Simulation summary

We ran r2SCAN+rVV10 on the reaction B-O + HCl → B-Cl + H-O of one molecule with one B-O bond in BSG (Si₃₀B₈O₇₂, B:Si = 4:15) (one reaction site chosen for a low transition state: 1.36 Å bond, attacked B 3-fold coordinated by O, leaving O linked to 1 B and 1 Si at 138° from the bond) (remark: this method missed its lab check on reaction energies; the glass is a bond-switching model; the attacked bond doesn't fully break) and found that its reaction Gibbs energy at 25 °C and 1 bar partial pressure of each gas is 0.60 eV, its reaction Gibbs energy at 400 °C and 1 bar partial pressure of each gas is 1.19 eV and its reaction Gibbs energy at 900 °C and 1 bar partial pressure of each gas is 1.93 eV.

When the reaction Ge-Ge + HF → Ge-F + H-Ge of one molecule with one Ge-Ge bond in vitreous GeSe (at one 2.5 Å bond picked for a low product, with the attacked Ge bonded to 3 Se and 1 Ge, and the leaving Ge to 4 Ge at angles of 82°, 107° and 112° to the bond) is calculated with r2SCAN+rVV10 (remark: this method missed its lab check on reaction energies; a learned potential made the glass), the reaction Gibbs energy at 25 °C and 1 bar partial pressure of each gas is 0.19 eV, the reaction Gibbs energy at 400 °C and 1 bar partial pressure of each gas is 0.75 eV and the reaction Gibbs energy at 900 °C and 1 bar partial pressure of each gas is 1.45 eV.

When the reaction P=O + H2 → P(H)-OH of one molecule with one P=O bond in Si₃₂P₄O₇₄ supercell representing PSG with Si/P = 8 (at one 1.46 Å double bond between the attacked P (bonded to 4 O) and O (bonded to 1 P), selected for its low transition state) is calculated with r2SCAN+rVV10 (remark: this method missed its lab check on reaction energies; the glass is a bond-switching model), the reaction Gibbs energy at 25 °C and 1 bar partial pressure of each gas is 1.52 eV, the reaction Gibbs energy at 400 °C and 1 bar partial pressure of each gas is 2.00 eV and the reaction Gibbs energy at 900 °C and 1 bar partial pressure of each gas is 2.64 eV.

When the reaction Ti-O + NH3 → Ti-NH2 + H-O of one molecule with one Ti-O bond in vitreous SrTiO₃ (one representative 1.83 Å bond forming angles of 90°, 94° and 129° at O, with 5 O ligands on the attacked Ti and 2 Ti and 2 Sr on the leaving O) is calculated with r2SCAN+rVV10 (remark: this method missed its lab check on reaction energies; a learned potential made the glass; other bonds change too; the search is unsure in glasses with a metal; the attacked bond doesn't fully break), the reaction Gibbs energy at 25 °C and 1 bar partial pressure of each gas is 1.56 eV, the reaction Gibbs energy at 400 °C and 1 bar partial pressure of each gas is 2.21 eV and the reaction Gibbs energy at 900 °C and 1 bar partial pressure of each gas is 3.02 eV.